According to PBEsol+DMFT, Co2Pd2Cu (space group I4mm) has a largest local d moment surviving at long times in the paramagnet of 1.329 Bohr magnetons, a largest unscreened (instantaneous) d-shell local moment of 1.797 Bohr magnetons and a ratio of the quasiparticle effective mass to the band mass of 3.294. At the PBEsol+DMFT level, CaLaRu4Ge4 (space group No. 123) shows a largest local d moment surviving at long times in the paramagnet of 0.077 Bohr magnetons, a largest unscreened (instantaneous) d-shell local moment of 1.451 Bohr magnetons and a ratio of the quasiparticle effective mass to the band mass of 1.110. According to PBEsol+DMFT, VHfNbS6 (space group No. 146) has a largest local d moment surviving at long times in the paramagnet of 1.378 Bohr magnetons, a largest unscreened (instantaneous) d-shell local moment of 2.112 Bohr magnetons and a ratio of the quasiparticle effective mass to the band mass of 2.201. According to PBEsol+DMFT, CoPtSi2 (space group Pmc21) has a largest local d moment surviving at long times in the paramagnet of 0.068 Bohr magnetons, a largest unscreened (instantaneous) d-shell local moment of 1.314 Bohr magnetons and a ratio of the quasiparticle effective mass to the band mass of 1.159. At the PBEsol+DMFT level, CoTi2Se4 (space group No. 12) shows a largest local d moment surviving at long times in the paramagnet of 0.862 Bohr magnetons, a largest unscreened (instantaneous) d-shell local moment of 1.562 Bohr magnetons and a ratio of the quasiparticle effective mass to the band mass of 2.197. According to PBEsol+DMFT, RhCo3Ag3Cu (space group No. 115) has a largest local d moment surviving at long times in the paramagnet of 1.699 Bohr magnetons and a largest unscreened (instantaneous) d-shell local moment of 1.891 Bohr magnetons. According to PBEsol+DMFT, Ti3NbRu3Co (space group No. 99) has a largest local d moment surviving at long times in the paramagnet of 0.864 Bohr magnetons, a largest unscreened (instantaneous) d-shell local moment of 1.745 Bohr magnetons and a ratio of the quasiparticle effective mass to the band mass of 1.869. According to PBEsol+DMFT, Hf3Mn2Ag (space group No. 123) has a largest local d moment surviving at long times in the paramagnet of 0.320 Bohr magnetons, a largest unscreened (instantaneous) d-shell local moment of 1.813 Bohr magnetons and a ratio of the quasiparticle effective mass to the band mass of 1.269.